## Nb5S2 (P-1), neutral S-on-Nb antisite (13-fold site), 28-atom cell, Nb-rich
PBEsol results
E_f: 2.48 eV

## InSc5Y2N8 (P4/mmm, #123), neutral vacant N site (VN) (next to 1 In, 4 Sc and 1 Y), 32-atom cell, chemical potentials of the pure elements
optB86b-vdW results
remark: doubtful: it includes the strain energy of another functional's geometry
E_f: 3.06 eV

## Zn2NiRh (P4/mmm, #123), neutral vacant Zn site (VZn), 32-atom cell, chemical potentials of the pure elements
PBEsol results
E_f: 2.76 eV

## Al2YbGe2 (P-3m1, #164), neutral native Al interstitial (Al_i), 30-atom cell, chemical potentials of the pure elements
HSE06 results
remark: doubtful: it includes the strain energy of another functional's geometry
E_f: 1.87 eV

## ZnCuPtY3Mg3 (P3, #143), neutral Pt-on-Mg antisite (PtMg), 27-atom cell, chemical potentials of the pure elements
SevenNet-0 (machine-learned potential) results
E_f: -1.69 eV

## Ti2Ge (P4/nmm), neutral Ti interstitial, 24-atom cell, Ti-rich
TM results
remark: doubtful: it includes the strain energy of another functional's geometry
E_f: 3.14 eV

## Zr4Hf3N7 (C2/m, #12), neutral vacant Hf site (VHf) (site 2 of 2), 42-atom cell, chemical potentials of the pure elements
r2SCAN results
E_f: 2.49 eV

## Na5CuO2Te (P4/mmm), neutral Cu interstitial, 36-atom cell, from the pure elements
r2SCAN results
E_f: 2.39 eV

## RhNb4Ti4 (I4/mmm, #139), neutral Nb-on-Ti antisite (NbTi), 27-atom cell, chemical potentials of the pure elements
HSE06 results
remark: doubtful: it includes the strain energy of another functional's geometry
E_f: -0.04 eV

## In3Al2NP4 (Cm), neutral Al vacancy (next to 1 N), 30-atom cell, from the pure elements
PET-OMat-S (machine-learned potential) results
E_f: 3.16 eV

## K2Mn3S4 (P2/c), neutral S vacancy (site 2 of 2), 36-atom cell, from the pure elements
PBEsol results
remark: not the ground state
E_f: 3.15 eV

## SnPb5Se6 (P-3m1, #164), neutral vacant Se site (VSe) (site 2 of 3), 36-atom cell, chemical potentials of the pure elements
r2SCAN results
E_f: 2.49 eV

## Ga7N2P2As3 (P1, #1), neutral vacant Ga site (VGa) (site 4 of 7), 28-atom cell, chemical potentials of the pure elements
LDA results
remark: doubtful: it includes the strain energy of another functional's geometry
E_f: 2.96 eV

## Chevrel-phase AgMo6Se8, neutral vacant Se site (VSe) (next to 4 Mo), 30-atom cell, chemical potentials of the pure elements
HSE06 results
remark: doubtful: it includes the strain energy of another functional's geometry
E_f: 2.21 eV

## Ni5U (F-43m, #216), neutral H interstitial (H_i), supercell of 24 atoms, under nickel-rich conditions
r²SCAN-L results
remark: doubtful: it includes the strain energy of another functional's geometry
E_f: -0.08 eV

## Al3GaZn4La2 (P-4m2, #115), neutral vacant Al site (VAl) (5-fold site), 30-atom cell, chemical potentials of the pure elements
r2SCAN results
E_f: 1.71 eV

## Pd4Zr2HfAs4 (P1, #1), neutral Pd-on-Zr antisite (PdZr) (5-fold site), 33-atom cell, chemical potentials of the pure elements
optB88-vdW results
remark: doubtful: it includes the strain energy of another functional's geometry
E_f: 2.71 eV

## La2SrP (Cm, #8), neutral vacant P site (VP), 36-atom cell, chemical potentials of the pure elements
HSE06 results
remark: doubtful: it includes the strain energy of another functional's geometry
E_f: 4.30 eV

## ZrMoSeTe3 (P3m1), neutral Mo-on-Zr antisite, 24-atom cell, from the pure elements
r2SCAN results
remark: doubtful: it includes the strain energy of another functional's geometry
E_f: 2.50 eV

## Ga6HfSc (P4/mmm, #123), neutral Hf-on-Sc antisite (HfSc), 32-atom cell, chemical potentials of the pure elements
r2SCAN results
E_f: 0.62 eV

## AlIn3As4 (P-4m2, #115), neutral In-on-As antisite (InAs) (next to 2 Al and 2 In), 32-atom cell, chemical potentials of the pure elements
SevenNet-l3i5 (machine-learned potential) results
E_f: 1.99 eV

## RhZrAs (P31m, #157), neutral As-on-Rh antisite (AsRh), 27-atom cell, chemical potentials of the pure elements
HSE06 results
remark: doubtful: it includes the strain energy of another functional's geometry
E_f: 2.69 eV

## AgAuZr2 (P4mm, #99), neutral Zr-on-Au antisite (ZrAu), 32-atom cell, chemical potentials of the pure elements
HSE06 results
remark: doubtful: it includes the strain energy of another functional's geometry
E_f: 2.62 eV

## Al6Ti (C2/m, #12), neutral vacant Al site (VAl) (next to 10 Al and 2 Ti), supercell of 56 atoms, under titanium-rich conditions
PBEsol results
E_f: 1.32 eV

## CaPdNi2 (R-3m), neutral Ca vacancy (6-fold site), 36-atom cell, from the pure elements
PBEsol results
E_f: 3.84 eV

## Y2CaTe3 (P-3m1, #164), neutral vacant Te site (VTe) (next to 6 Y), 24-atom cell, chemical potentials of the pure elements
MACE-MPA-0 (machine-learned potential) results
E_f: 3.38 eV

## ZnCdMg2Te4 (R3m, #160), neutral Mg-on-Cd antisite (MgCd), 32-atom cell, chemical potentials of the pure elements
r²SCAN+SOC results
remark: doubtful: it includes the strain energy of another functional's geometry
E_f: -0.98 eV

## AlIn3N4 (Pmm2, #25), neutral vacant N site (VN) (next to 4 In), 32-atom cell, chemical potentials of the pure elements
PBEsol results
E_f: 1.43 eV

## Al3Ga2BN6 (R3, #146), neutral Al-on-B antisite (AlB), 48-atom cell, chemical potentials of the pure elements
r²SCAN+D4 results
E_f: -1.79 eV

## L12 Pt3Mg, neutral vacant Mg site (VMg), supercell of 32 atoms, under platinum-rich conditions
HSE06 results
remark: doubtful: it includes the strain energy of another functional's geometry
E_f: 0.91 eV

## Zn2NiO4 (Imma, #74), neutral vacant O site (VO) (next to 2 Ni and 2 Zn), 28-atom cell, chemical potentials of the pure elements
LDA results
remark: doubtful: it includes the strain energy of another functional's geometry
E_f: 2.25 eV

## VNb2TaN4 (P3m1, #156), neutral vacant vanadium site (Va_V), 32-atom cell, chemical potentials of the pure elements
r2SCAN results
E_f: 4.08 eV